Calculated properties

crystal; case; functional; remark; reaction barrier referenced to the separately adsorbed reactants [eV]
conversion of adsorbed CH2CCCCH and adsorbed oxygen into adsorbed CHCCCCH and adsorbed OH on Mo(110); -; r²SCAN+rVV10//rev-vdW-DF2; the same calculation in rev-vdW-DF2 missed its lab check; 1.43
the reaction Rh(Me-amd)* + H* → Rh* + HMe-amd* on Rh(111); HMe-amd: N,N'-dimethylacetamidine, Me-amd: N,N'-dimethylacetamidinate; optB88-vdW//rev-vdW-DF2; "the same calculation in rev-vdW-DF2 missed its lab check; the saddle is only one stage's, and another may be higher; DFT didn't follow the whole path"; 0.63